Calculated properties

Formula & Symmetry & System & Theory & Remark & Result \\
\hline
monoclinic BiSe6Sn5(010) & C2/m, No. 12 & thickness t = 6.2 Å & HSE06 & doubtful & density of states within about 0.2 eV of the Fermi level 0.198 states/eV per atom \\
tetragonal In3Ti & I4/mmm, No. 139 & - & LDA & doubtful: it includes the strain energy of another functional's geometry & energy of formation -0.13 eV per atom \\
orthorhombic AgCoCu2In & Cmcm, No. 63 & - & TM & doubtful: it includes the strain energy of another functional's geometry & energy of formation 0.11 eV per atom \\
orthorhombic Ba2Cl6Sr & Immm, No. 71 & - & HISS & doubtful & hole mass (harmonic mean over directions) 1.174 m_e \\
YInSe3 & R-3 & neutral In interstitial, 30-atom cell & r²SCAN+D3(BJ) & - & theoretical widest gap near the Fermi level 0.836 eV; theoretical gap between filled and empty levels 0.000 eV \\
monoclinic Ni7Zr2(001) & C2/m, No. 12 & thickness t = 17.9 Å & r2SCAN & - & mean distance to the nearest neighbour 2.446 Å; distance between the film's outermost nuclei 16.03 Å; shortest distance between two atoms 2.324 Å \\
NiGe4 & P4/nbm & - & PBEsol & - & volume 16.4 Å³ per atom \\
In2Ga2B4As5P3 & P1 & - & r²SCANh & - & theoretical band gap 0.93 eV \\
trigonal Co3Ir2Rh(11-20) & P3m1, No. 156 & thickness t = 7.9 Å & PBEsol & - & net moment 0.88 μB per atom \\
ScNi2Sb & P63/mmc & (10-10) surface, 10.9 Å film & r2SCAN & - & density of states within about 0.2 eV of the Fermi level 0.634 states/eV per atom \\
Sr2Ca2MgZn3 & Fmmm & - & r2SCAN & - & volume 28.4 Å³ per atom \\
CrRaS2 & - & (001)-oriented slab, approximately 9 Å thick, indexed in the ordered unit cell, with Te on the outermost S sites & HSE06 & doubtful & theoretical band gap 0.97 eV \\
orthorhombic Al4Bi2O9 & Pbam, No. 55 & - & DD-RSH-CAM & - & theoretical widest gap near the Fermi level 5.447 eV; theoretical gap between filled and empty levels 5.447 eV \\
tetragonal ClCuIO2Sr2(100) & I4mm, No. 107 & thickness t = 7.9 Å & HSE06 & - & work function 4.47 eV \\
hexagonal Hf5In(10-10) & P-62m, No. 189 & thickness t = 9.4 Å & r²SCAN+D3(BJ) & doubtful: it includes the strain energy of another functional's geometry & surface energy 2.49 J/m² \\
monoclinic Ba2Br2CN2 & C2/m, No. 12 & neutral Br interstitial, 28-atom supercell, referenced to the pure elements & vdW-DF & doubtful: it includes the strain energy of another functional's geometry & defect formation energy 0.04 eV \\
Cs4Au2AsBi & Amm2 & Sn substituting for Bi, 1 in 4 & PBEsol & - & net spin moment of the cell 1 μB; largest spin moment on one atom 0.168 μB \\
rhombohedral Ba2NiRh(11-20) & R3m, No. 160 & thickness t = 8.5 Å & PET-OMat-S (machine-learned potential) & - & surface energy 0.48 J/m² \\
tetragonal CuGaZr4(101) & P4/mcc, No. 124 & thickness t = 4.1 Å & EV93 & - & density of states within about 0.2 eV of the Fermi level 1.242 states/eV per atom \\
orthorhombic Al8IrPt2Rh5 & Fmmm, No. 69 & - & PET-OMat-S (machine-learned potential) & - & bulk modulus 191 GPa \\
orthorhombic NbReSe8W2 & Imm2, No. 44 & neutral antisite Re on the W sublattice, 24-atom supercell, referenced to the pure elements & PET-OMAD-S+D3(BJ) (machine-learned potential) & - & defect formation energy 1.09 eV \\
monoclinic PbSSeSn(010) & Cm, No. 8 & thickness t = 10.6 Å & HSE06 & - & surface energy 0.34 J/m² \\
monoclinic Ba2InTe4(001) & P2_1/m, No. 11 & thickness t = 9.3 Å & r²SCAN+SOC & doubtful & work function 3.22 eV \\
LaRu & P63/mmc & (11-20) surface, 9.7 Å film & PBEsol & - & work function 2.85 eV \\
rhombohedral AuNi3Sb8(0001) & R-3, No. 148 & thickness t = 3.6 Å & BEEF-vdW & - & work function 4.45 eV \\
full-Heusler HfNi2Sn & Fm-3m & - & PBEsol & - & density of states within about 0.4 eV of the Fermi level 0.521 states/eV per atom \\
SnSiO4 & Cmmm & - & r2SCAN & - & lattice constant a 6.254 Å; lattice constant b 6.426 Å; lattice constant c 2.950 Å; density 5.904 g/cm³; mean distance to the nearest neighbour 1.834 Å; shortest distance between two atoms 1.753 Å \\
tetragonal ordered BaMgAl0.25Ga0.75 & I4mm, No. 107 & - & PET-OMAD-S (machine-learned potential) & - & transverse speed of sound in a polycrystal 1.725 km/s; elastic Debye temperature 184.3 K \\
TaNbSn & I4mm & (100) surface, 5.3 Å film & HSE06 & - & density of states within about 0.2 eV of the Fermi level 0.727 states/eV per atom \\
monoclinic Al3C3Hf4Nb2 & C2/c, No. 15 & neutral H interstitial, 24-site supercell & PBEsol & - & density of states within about 0.4 eV of the Fermi level 0.306 states/eV per atom \\
triclinic Al6Ni & P-1, No. 2 & - & PBEsol & - & volume 15.3 Å³ per atom \\
Al2MgSe4 & - & In at the Al position in a sheet, on 1 of 8 sublattice sites & r2SCAN & - & substitution energy 0.80 eV \\